First-principles data

- Li2CaOsO6 (P21/c): r²SCAN+SOC valence spin splitting 0.00 meV, valence spin splitting coefficient α 0.00 eV Å, conduction spin splitting 0.00 meV, conduction spin splitting coefficient α 0.00 eV Å
- KMgMoCl6 (P-31c): r²SCAN+U+rVV10 Curie Weiss temperature -1.5 K
- Y2RuRh (Fm-3m): r²SCAN interband ε2 (0.5 eV) 36, interband ε2 (0.75 eV) 43, interband ε2 (1 eV) 22, interband ε2 (1.25 eV) 17, interband ε2 (1.5 eV) 15, interband ε2 (2 eV) 8.0
- C12H14CoN4O6 (P-1): r²SCAN+rVV10 site moments (Co) 2.61 μB
- Sr2AcUS6 (P21/c): r²SCAN+rVV10 field gradient Vzz (Sr) -4.64 ×10²¹ V/m², field gradient's asymmetry (Sr) 0.82, quadrupole coupling size (Sr) 34.2 MHz, highest NQR line (Sr) 5.38 MHz, field gradient Vzz (Ac) -6.23 ×10²¹ V/m², field gradient's asymmetry (Ac) 0.37
- AgPdSn2F11 (C2/m): r²SCAN Neel temperature 26 K, mean field temperature 42 K, Curie Weiss temperature -41 K, magnon bandwidth 11 meV, fastest magnon speed 7.3 km/s, slowest magnon speed 2.6 km/s
- Ca2AlMoO5 (Cc): r²SCAN+U electrons per atom (filled shells, Al 3p) 0.7, band centre from the valence band top (filled shells, Al 3p) -5.51 eV, electrons per atom (filled shells, Mo 4d) 4.2, band centre from the valence band top (filled shells, Mo 4d) -3.09 eV, electrons per atom (filled shells, O 2p) 5.2, band centre from the valence band top (filled shells, O 2p) -4.21 eV
- C6H6O6U (Pnnm): r²SCAN+rVV10 shifted to the HSE06 gap refractive index at long wavelengths 1.74, electronic permittivity 3.04, refractive index at 589 nm 1.78, birefringence at long wavelengths 0.154, birefringence at 589 nm 0.188, Abbe number 26
- ZrNbSi (I4/mmm): r²SCAN reflectance (450 nm) 50 %, reflectance (550 nm) 55 %, reflectance (633 nm) 58 %, reflectance (650 nm) 57 %
- Sr2Pd5Cu2Bi (P4/mbm): r²SCAN interband ε2 (3 eV) 14, interband ε2 (5 eV) 5.7
- PdZn2 (Cmcm): r²SCAN volume 13.9 Å³ per atom
- Ti12ZnIn3 (P4/mmm): r²SCAN magnetisation 0.71 T, spin polarisation at Fermi level 32 %